Relaxed structures from a DFT study of interstitial Cu at the In core of the perfect 60° dislocation in InP (F-43m)

They can include metastable forms and reference structures, such as a clean host or a free molecule. Learned potentials proposed many of the starting structures, and made any amorphous part.

The defect in the dipole's cell (CuIn288P288, net moment 1 μB), relaxed in r2SCAN:
577
Lattice="19.6787 -20.5315 -0.9592 23.5939 20.5315 0.4259 0 0 16.707" pbc="T T T"
P 23.934 -3.84 -0.111
In 19.031 -2.972 -0.101
In 26.351 -2.985 -0.141
P 16.695 -3.882 0.024
P 21.715 -7.25 0.113
P 29.099 -7.179 0.121
In 24.12 -6.4 0.071
P 31.581 -3.562 0.133
P 21.517 -17.525 0.225
In 23.975 -16.649 0.212
P 24.14 -14.082 0.228
In 26.586 -13.248 0.228
P 26.647 -10.66 0.187
In 21.781 -9.811 0.198
In 29.084 -9.794 0.21
In 16.905 -6.418 0.204
In 31.531 -6.221 0.232
P 11.415 -0.625 0.234
In 16.808 -16.676 0.289
In 19.346 -13.236 0.271
P 19.382 -10.68 0.265
P 16.951 -14.123 0.351
In 14.624 -9.845 0.406
P 14.55 -7.317 0.413
P 12.245 -10.71 0.546
In 12.054 -3.078 0.453
In 34.215 -2.898 0.479
P 42.145 -0.456 0.615
In 37.468 0.438 0.648
In 9.828 -6.612 0.65
P 34.993 -0.41 0.725
P 7.414 -7.327 0.779
P 9.798 -4.124 0.805
P 38.001 2.959 0.792
In 5.37 -2.925 0.945
In 35.859 7.306 0.904
In 33.447 4.071 0.961
P 33.441 6.576 1.017
In 1.323 0.474 1.127
P 31.087 3.194 1.078
In 31.019 10.69 1.12
P 6.044 -0.439 1.154
In 8.572 0.392 1.169
P 9.211 2.905 1.194
In 28.658 7.361 1.182
P 28.621 9.884 1.219
In 11.791 3.61 1.271
In 26.43 3.901 1.313
P 11.773 6.257 1.252
P 26.304 6.442 1.29
In 14.191 7.198 1.334
P 14.222 9.809 1.3
In 23.886 10.704 1.315
In 26.356 14.159 1.314
P 14.905 -0.558 1.445
P 16.847 2.952 1.427
P 24.094 2.97 1.43
In 19.25 3.824 1.449
P 19.114 6.388 1.381
In 21.515 7.253 1.364
P 21.493 9.813 1.356
In 16.656 10.662 1.358
P 16.748 13.244 1.392
P 23.963 13.257 1.367
In 19.191 14.091 1.41
P 26.562 16.706 1.416
P 19.443 16.651 1.516
In 21.89 17.553 1.484
P 29.306 -0.418 1.648
In 17.243 0.402 1.6
In 24.495 0.435 1.632
P 22.134 -0.457 1.664
In 22.622 -2.985 1.929
P 20.25 -3.853 2.003
P 27.664 -3.796 2.001
In 31.402 0.859 2.011
In 15.484 -3.005 2.092
P 25.372 -7.238 2.176
In 20.482 -6.401 2.193
In 27.793 -6.372 2.185
In 30.108 -2.888 2.153
In 20.354 -16.655 2.319
In 22.941 -13.228 2.316
P 22.992 -10.662 2.289
P 30.281 -10.716 2.315
In 25.414 -9.813 2.268
P 18.106 -7.277 2.292
P 17.933 -17.566 2.37
P 20.523 -14.097 2.354
In 15.804 -13.234 2.449
In 18.188 -9.823 2.357
P 32.724 -7.141 2.364
P 15.806 -10.697 2.482
In 13.361 -6.477 2.515
In 35.202 -6.381 2.5
P 13.209 -3.958 2.519
P 35.369 -3.8 2.6
In 37.901 -2.991 2.623
In 11.051 -9.906 2.651
P 11.016 -7.4 2.72
P 38.554 -0.482 2.734
In 41.011 0.437 2.706
In 34.022 0.681 2.85
In 6.292 -6.435 2.886
In 8.778 -3.17 2.924
In 36.945 3.919 2.892
P 6.38 -3.902 3.014
P 34.551 3.16 3.028
P 37.011 6.446 2.978
In 32.26 7.38 3.121
P 2.454 -0.419 3.209
In 4.922 0.471 3.237
In 29.914 4.058 3.177
P 32.221 9.891 3.192
P 9.522 -0.728 3.287
P 5.48 3.002 3.257
In 7.99 3.804 3.279
P 8.106 6.39 3.28
P 29.867 6.566 3.258
In 10.572 7.193 3.328
In 27.449 10.735 3.32
In 13.548 0.258 3.412
P 13.132 2.842 3.379
P 27.618 3.065 3.409
P 15.456 6.36 3.431
In 25.103 7.303 3.38
P 17.875 9.802 3.444
P 25.069 9.848 3.395
In 20.292 10.663 3.449
In 13.006 10.758 3.357
P 27.489 13.271 3.389
In 15.549 3.775 3.49
In 22.877 3.848 3.507
P 22.731 6.402 3.451
In 17.877 7.227 3.465
P 20.384 13.226 3.486
In 22.796 14.117 3.466
In 25.454 17.597 3.516
In 28.015 0.557 3.641
P 20.5 2.971 3.551
P 23.041 16.671 3.554
P 18.516 -0.459 3.727
P 25.714 -0.452 3.748
In 20.883 0.428 3.719
P 23.852 -3.852 4.045
In 26.242 -2.982 3.986
In 19.016 -2.975 4.068
In 24.104 -6.407 4.248
P 16.684 -3.886 4.198
P 21.702 -7.259 4.291
P 29.085 -7.186 4.298
P 21.517 -17.527 4.4
In 23.975 -16.652 4.387
P 24.138 -14.085 4.404
In 26.585 -13.253 4.404
In 19.342 -13.241 4.448
P 19.375 -10.686 4.442
P 26.642 -10.665 4.365
In 21.774 -9.819 4.376
In 29.079 -9.801 4.39
In 16.903 -6.421 4.38
In 31.5 -6.196 4.431
P 31.486 -3.53 4.397
P 11.419 -0.625 4.414
In 16.803 -16.679 4.467
P 16.947 -14.125 4.527
In 14.622 -9.847 4.583
P 14.548 -7.319 4.59
In 12.061 -3.078 4.632
P 12.244 -10.712 4.723
In 34.163 -2.885 4.691
In 9.831 -6.611 4.828
P 42.145 -0.459 4.782
In 37.458 0.438 4.83
P 34.974 -0.407 4.906
P 7.416 -7.325 4.957
P 9.804 -4.123 4.984
P 37.996 2.958 4.969
In 5.369 -2.925 5.121
In 33.447 4.068 5.137
In 35.858 7.305 5.082
P 33.441 6.574 5.194
P 6.043 -0.439 5.33
In 8.572 0.392 5.345
In 1.323 0.473 5.298
P 31.089 3.189 5.253
In 31.021 10.692 5.297
P 9.212 2.906 5.371
In 11.793 3.61 5.447
P 11.775 6.258 5.428
In 28.66 7.366 5.358
P 14.218 9.822 5.446
P 28.622 9.888 5.397
In 26.407 3.934 5.484
P 26.298 6.468 5.467
In 14.191 7.207 5.498
In 21.519 7.252 5.542
P 21.495 9.812 5.534
In 16.653 10.672 5.52
In 23.889 10.7 5.496
P 16.741 13.256 5.537
P 23.964 13.254 5.544
In 26.356 14.159 5.491
P 14.91 -0.558 5.625
P 16.851 2.951 5.606
P 24.084 2.976 5.606
In 19.255 3.822 5.629
P 19.118 6.386 5.559
In 19.187 14.092 5.571
P 19.428 16.654 5.644
P 26.562 16.706 5.591
In 21.881 17.551 5.638
P 22.113 -0.455 5.841
P 29.226 -0.305 5.766
In 17.249 0.401 5.783
In 24.469 0.44 5.802
P 27.476 -3.832 6.114
In 22.578 -2.984 6.098
P 20.219 -3.86 6.18
In 31.383 0.85 6.197
In 15.492 -3.004 6.275
In 29.825 -2.782 6.284
In 25.406 -9.825 6.446
P 25.356 -7.252 6.355
In 20.476 -6.406 6.372
In 27.775 -6.39 6.353
P 17.935 -17.566 6.545
In 20.355 -16.657 6.494
P 20.521 -14.1 6.531
In 22.938 -13.233 6.493
P 22.985 -10.669 6.466
P 30.285 -10.719 6.49
In 18.184 -9.827 6.534
P 18.1 -7.281 6.471
P 32.754 -7.174 6.51
In 15.8 -13.238 6.627
P 15.803 -10.7 6.66
In 13.363 -6.476 6.693
In 35.226 -6.39 6.667
P 13.216 -3.957 6.7
P 35.441 -3.811 6.743
In 11.053 -9.905 6.829
In 37.95 -2.994 6.778
P 11.017 -7.398 6.899
P 38.575 -0.481 6.901
In 41.024 0.437 6.876
In 34.019 0.669 7.038
In 6.292 -6.434 7.064
In 8.779 -3.17 7.1
In 36.939 3.913 7.071
P 6.38 -3.901 7.19
P 34.543 3.152 7.207
P 37.007 6.441 7.156
In 32.262 7.384 7.298
P 2.452 -0.419 7.383
In 4.92 0.471 7.412
P 5.479 3.001 7.434
In 29.923 4.066 7.35
P 29.869 6.573 7.434
P 32.223 9.894 7.37
P 9.522 -0.727 7.463
In 7.989 3.803 7.455
P 8.106 6.389 7.457
In 10.572 7.19 7.504
In 13.018 10.737 7.519
In 27.449 10.735 7.499
In 13.55 0.259 7.59
P 13.133 2.842 7.556
P 27.602 3.129 7.581
P 15.454 6.366 7.599
P 22.733 6.403 7.634
In 17.875 7.232 7.637
In 25.107 7.298 7.573
P 17.87 9.808 7.61
P 25.07 9.845 7.579
In 20.289 10.667 7.621
P 27.489 13.271 7.567
In 22.792 14.12 7.638
P 20.507 2.971 7.735
In 15.549 3.78 7.664
In 22.883 3.849 7.694
P 20.379 13.232 7.653
P 23.03 16.675 7.716
In 25.446 17.598 7.686
In 27.954 0.638 7.781
P 18.523 -0.458 7.914
P 25.692 -0.449 7.916
In 20.891 0.428 7.912
In 26.138 -2.996 8.145
P 23.78 -3.869 8.222
In 19.03 -2.974 8.265
In 24.1 -6.418 8.43
P 16.695 -3.883 8.385
P 26.65 -10.661 8.541
P 21.697 -7.265 8.471
P 29.12 -7.174 8.459
P 31.876 -3.668 8.511
P 21.519 -17.526 8.577
In 16.81 -16.676 8.644
In 23.977 -16.65 8.565
P 24.141 -14.083 8.581
In 19.344 -13.241 8.626
In 26.588 -13.25 8.582
P 19.373 -10.687 8.62
In 21.771 -9.822 8.554
In 29.089 -9.796 8.563
In 16.904 -6.419 8.56
In 31.587 -6.3 8.623
P 11.42 -0.624 8.591
P 16.948 -14.124 8.705
In 14.624 -9.846 8.761
P 14.55 -7.318 8.768
In 12.061 -3.077 8.81
P 12.246 -10.71 8.901
In 34.426 -2.903 8.917
In 9.83 -6.61 9.005
P 42.15 -0.456 8.959
In 37.505 0.446 9.006
P 7.415 -7.324 9.134
P 35.041 -0.393 9.077
P 38.005 2.965 9.147
P 9.804 -4.123 9.161
In 5.364 -2.925 9.296
In 33.448 4.074 9.315
In 35.861 7.306 9.259
In 29.584 -2.667 9.411
P 31.09 3.199 9.429
P 33.443 6.578 9.372
P 6.041 -0.439 9.505
In 8.571 0.391 9.521
In 1.326 0.474 9.475
P 9.211 2.905 9.548
In 28.661 7.365 9.538
In 31.02 10.693 9.474
In 11.792 3.61 9.623
P 11.774 6.257 9.605
P 14.221 9.814 9.622
P 28.622 9.887 9.575
In 26.426 3.914 9.704
P 19.114 6.391 9.734
P 26.305 6.453 9.661
In 14.192 7.202 9.672
In 21.516 7.256 9.721
P 21.49 9.817 9.709
In 16.655 10.666 9.695
In 23.885 10.704 9.674
P 16.752 13.25 9.711
P 23.959 13.259 9.72
In 19.196 14.096 9.747
In 26.352 14.16 9.667
P 14.911 -0.557 9.804
P 16.85 2.955 9.782
P 24.094 2.975 9.796
In 19.254 3.827 9.807
P 19.445 16.657 9.821
P 26.555 16.708 9.764
In 21.892 17.553 9.813
P 29.215 -0.208 9.866
P 22.138 -0.455 10.036
In 17.25 0.404 9.962
In 24.496 0.441 9.995
P 27.486 -3.819 10.238
In 22.621 -2.981 10.328
In 31.443 0.828 10.279
P 20.25 -3.851 10.379
P 25.385 -7.235 10.528
In 27.821 -6.383 10.521
In 15.492 -3.003 10.455
P 22.995 -10.661 10.642
In 25.417 -9.811 10.622
P 18.105 -7.277 10.649
In 20.481 -6.4 10.553
P 17.942 -17.562 10.723
In 20.361 -16.653 10.672
P 20.527 -14.095 10.708
In 22.944 -13.226 10.67
P 30.289 -10.72 10.667
In 18.187 -9.824 10.713
P 32.79 -7.222 10.73
Cu 31.74 -3.528 10.692
In 15.802 -13.238 10.805
P 15.805 -10.699 10.838
In 13.362 -6.476 10.87
In 35.256 -6.408 10.854
P 13.216 -3.957 10.877
In 11.052 -9.906 11.005
P 35.55 -3.839 11.003
In 38.021 -2.999 10.991
P 11.017 -7.399 11.075
P 38.595 -0.477 11.089
In 41.038 0.44 11.06
In 6.289 -6.434 11.24
In 34.049 0.652 11.205
In 36.938 3.911 11.25
In 8.774 -3.17 11.276
P 37.009 6.44 11.333
P 6.374 -3.901 11.366
P 34.541 3.145 11.382
In 29.92 4.054 11.529
In 32.258 7.381 11.475
P 32.221 9.892 11.546
P 9.518 -0.727 11.64
P 2.453 -0.418 11.561
In 4.92 0.472 11.589
P 5.48 3.002 11.611
In 7.989 3.803 11.632
P 8.106 6.389 11.634
P 29.867 6.562 11.611
P 13.131 2.842 11.732
In 10.571 7.19 11.681
In 13.034 10.704 11.715
In 27.447 10.736 11.676
P 27.485 13.272 11.743
In 13.546 0.259 11.765
P 27.641 3.03 11.781
In 15.547 3.78 11.84
P 15.452 6.365 11.778
P 22.732 6.404 11.811
In 17.872 7.233 11.814
In 25.106 7.3 11.754
P 17.868 9.808 11.79
P 25.067 9.846 11.756
In 20.286 10.67 11.799
P 20.378 13.235 11.834
In 22.791 14.123 11.817
P 20.506 2.974 11.913
In 22.883 3.85 11.877
P 23.032 16.678 11.898
In 25.448 17.599 11.864
P 18.528 -0.455 12.091
P 25.74 -0.453 12.119
In 20.898 0.431 12.093
In 28.055 0.512 12.056
P 23.93 -3.838 12.422
In 19.033 -2.971 12.447
In 26.339 -2.958 12.397
P 21.717 -7.249 12.644
P 29.133 -7.163 12.645
In 24.124 -6.399 12.603
P 16.697 -3.881 12.563
In 23.979 -16.648 12.742
P 26.655 -10.657 12.716
In 21.782 -9.81 12.729
In 29.093 -9.784 12.738
In 16.905 -6.417 12.737
P 21.522 -17.523 12.756
In 16.81 -16.676 12.819
P 24.143 -14.08 12.758
In 19.348 -13.236 12.802
In 26.59 -13.246 12.758
P 19.383 -10.68 12.796
In 31.611 -6.288 12.818
P 11.416 -0.625 12.766
P 16.952 -14.122 12.881
In 14.624 -9.845 12.937
P 14.551 -7.317 12.945
P 31.865 -3.682 12.86
In 12.056 -3.078 12.985
P 12.246 -10.71 13.077
In 34.366 -2.939 13.105
P 42.158 -0.454 13.144
In 9.828 -6.611 13.181
In 37.485 0.438 13.182
P 7.413 -7.326 13.309
P 9.8 -4.124 13.336
P 35.02 -0.415 13.263
P 38.004 2.959 13.323
In 35.86 7.307 13.435
In 5.362 -2.925 13.473
In 33.45 4.072 13.491
P 33.443 6.576 13.546
P 31.09 3.199 13.609
P 6.039 -0.439 13.683
In 8.568 0.391 13.698
In 1.332 0.476 13.656
P 9.21 2.904 13.725
In 28.659 7.361 13.712
P 28.621 9.884 13.75
In 31.019 10.691 13.65
In 11.79 3.609 13.8
P 11.773 6.255 13.782
P 26.309 6.434 13.83
P 14.226 9.798 13.821
In 23.882 10.707 13.85
In 26.351 14.161 13.845
In 26.443 3.89 13.867
P 19.111 6.393 13.911
In 14.193 7.191 13.858
In 21.513 7.258 13.897
P 21.487 9.819 13.887
In 16.658 10.658 13.883
P 16.759 13.239 13.91
P 23.956 13.262 13.898
In 19.201 14.09 13.935
P 26.552 16.709 13.944
P 14.907 -0.556 13.978
P 16.846 2.957 13.958
P 24.102 2.97 13.97
In 19.25 3.828 13.982
P 19.476 16.648 14.038
In 21.913 17.554 14.008
In 17.245 0.406 14.135
P 22.15 -0.459 14.208
P 29.336 -0.424 14.158
In 24.511 0.436 14.186
P 20.276 -3.846 14.547
P 27.704 -3.792 14.512
In 22.657 -2.984 14.487
In 31.427 0.864 14.525
In 15.485 -3.002 14.629
In 30.159 -2.889 14.628
P 25.387 -7.231 14.703
In 20.489 -6.396 14.726
In 27.814 -6.373 14.707
In 20.359 -16.652 14.849
In 22.944 -13.223 14.846
P 22.998 -10.657 14.818
P 30.284 -10.719 14.845
In 25.421 -9.808 14.796
P 18.111 -7.273 14.824
P 17.94 -17.562 14.899
P 20.527 -14.094 14.884
In 18.191 -9.819 14.888
P 32.782 -7.222 14.927
In 15.806 -13.232 14.98
P 15.809 -10.694 15.013
In 13.361 -6.476 15.046
In 35.244 -6.413 15.043
P 13.211 -3.957 15.052
In 11.051 -9.906 15.182
P 35.513 -3.842 15.183
In 37.993 -2.997 15.175
In 41.029 0.44 15.237
P 11.015 -7.4 15.251
P 38.581 -0.478 15.266
In 6.29 -6.436 15.416
In 34.042 0.681 15.381
In 36.948 3.921 15.424
P 6.375 -3.902 15.542
In 8.773 -3.17 15.451
P 37.013 6.448 15.509
P 34.554 3.164 15.558
P 2.454 -0.418 15.743
In 29.915 4.058 15.708
In 32.259 7.379 15.651
P 32.22 9.89 15.722
P 9.517 -0.728 15.816
In 4.921 0.472 15.769
P 5.48 3.002 15.789
In 7.989 3.804 15.809
P 8.105 6.389 15.811
P 29.866 6.565 15.788
In 13.544 0.26 15.94
P 13.13 2.842 15.909
In 10.57 7.191 15.857
In 25.107 7.296 15.918
P 25.068 9.843 15.926
In 13.026 10.705 15.903
In 27.447 10.734 15.85
P 27.486 13.27 15.919
P 27.644 3.014 15.953
In 15.546 3.778 16.02
In 22.881 3.849 16.044
P 15.452 6.362 15.964
P 22.731 6.403 15.983
In 17.872 7.23 15.995
P 17.87 9.805 15.977
In 20.287 10.667 15.981
P 20.38 13.231 16.023
In 22.792 14.123 15.999
P 20.504 2.972 16.083
P 23.038 16.676 16.094
In 25.452 17.599 16.05
In 28.079 0.495 16.215
P 18.523 -0.456 16.26
P 25.755 -0.466 16.295
In 20.892 0.429 16.256
